Simulation summary

| Formula | Space group | Case | Theory | Result |
|---|---|---|---|---|
| MoPAs | Cmc21, no. 36 | +2.4% [100] uniaxial strain | r2SCAN | longest P–X distance (X = first-shell neighbor) 2.503 Å; mean lateral strain ε_lat -0.563 % |
| InGaPAs | Pmm2, no. 25 | - | PBE | longest P–X distance (X = first-shell neighbor) 2.572 Å |
| Nb3AsP2 | C2 | -1.6% biaxial strain in the (001) plane | r2SCAN | longest P–X distance (X = first-shell neighbor) 2.592 Å; strain component in the direction normal to (001) 0.691 % |
| CdAuP3 | C2/m, no. 12 | -3% biaxial strain parallel to (010) | PBEsol | longest P–X distance (X = first-shell neighbor) 2.576 Å; strain component in the direction normal to (010) 2.322 % |
| Nb2AsP | Imm2, no. 44 | -2.25% biaxial strain parallel to (001) | LDA | longest P–X distance (X = first-shell neighbor) 2.499 Å; strain component in the direction normal to (001) 2.429 % |
| Al3NP2 | C222, no. 21 | - | PBEsol | longest P–X distance (X = first-shell neighbor) 2.361 Å |
| WP2 | C2/m, no. 12 | -1% biaxial strain parallel to (100) | PBEsol | longest P–X distance (X = first-shell neighbor) 2.768 Å; strain component in the direction normal to (100) 0.649 % |
| Al4P3As | Amm2 | +2.4% uniaxial strain along [010] | r2SCAN | longest P–X distance (X = first-shell neighbor) 2.413 Å; mean lateral strain ε_lat -0.604 % |